ordered Mg₀.₅Zn₀.₅O [No. 65], +0.75% biaxial strain in the (001) plane | r2SCAN meta-GGA | maximum first-shell O–neighbour separation r_max: 2.013 angstrom | perpendicular strain ε⊥ along the (001) normal: -0.744 %
YInGe₂O₇ [No. 5], +2% biaxial strain in the (001) plane | r2SCAN meta-GGA | maximum first-shell O–neighbour separation r_max: 1.773 angstrom | perpendicular strain ε⊥ along the (001) normal: -2.268 %
SeOF₂ [No. 1], at 3 GPa | rVV10 | maximum first-shell O–neighbour separation r_max: 1.619 angstrom | ΔV/V0: -14.75 %
TiGeO₄ [No. 65] | r2SCAN meta-GGA | maximum first-shell O–neighbour separation r_max: 1.990 angstrom
CuSiO3 [Pmma], +0.5% biaxial strain in the (001) plane | r²SCAN+D3(BJ) (remark: not the ground state) | maximum first-shell O–neighbour separation r_max: 1.664 angstrom | perpendicular strain ε⊥ along the (001) normal: -0.674 %
Sc₄La₃BiO₁₂ [No. 1], +2% biaxial strain in the (001) plane | r2SCAN meta-GGA | maximum first-shell O–neighbour separation r_max: 2.487 angstrom | perpendicular strain ε⊥ along the (001) normal: -1.343 %
KNa2PO3S [Cm], -0.5% biaxial strain in the (001) plane | r2SCAN meta-GGA | maximum first-shell O–neighbour separation r_max: 1.536 angstrom | perpendicular strain ε⊥ along the (001) normal: 0.324 %
Ag2ZnSiO4 [Pc], -0.5% uniaxial strain along [001] | HSE06 hybrid DFT | maximum first-shell O–neighbour separation r_max: 1.642 angstrom | average transverse strain: 0.201 %
Ba2CuO3 [Immm] | r2SCAN meta-GGA | maximum first-shell O–neighbour separation r_max: 2.059 angstrom
Bi₄Se₃O₄ [No. 38], -2.4% biaxial strain in the (010) plane | HSE06 hybrid DFT | maximum first-shell O–neighbour separation r_max: 2.397 angstrom | perpendicular strain ε⊥ along the (010) normal: 1.911 %
TiO₂(B) [No. 12], +1% uniaxial strain along [010] | r2SCAN meta-GGA | maximum first-shell O–neighbour separation r_max: 2.126 angstrom | average transverse strain: -0.293 %
C₂F₆O₃ [No. 2], at 6 GPa | r²SCAN+D3(BJ) | maximum first-shell O–neighbour separation r_max: 1.423 angstrom | ΔV/V0: -21.63 %
CuSeO₃ [No. 2], at 6 GPa | r²SCAN+D3(BJ) (remark: not the ground state) | maximum first-shell O–neighbour separation r_max: 2.003 angstrom | ΔV/V0: -15.01 %
Ca₃GeO [No. 74], +2.25% biaxial strain in the (001) plane | HSE06 hybrid DFT | maximum first-shell O–neighbour separation r_max: 2.421 angstrom | perpendicular strain ε⊥ along the (001) normal: -0.909 %
Ba₂WO₅ [No. 62] | r2SCAN meta-GGA | maximum first-shell O–neighbour separation r_max: 2.092 angstrom
NaNO₂ [No. 44], at 2.5 GPa | GGA-PBEsol | maximum first-shell O–neighbour separation r_max: 1.265 angstrom | ΔV/V0: -7.784 %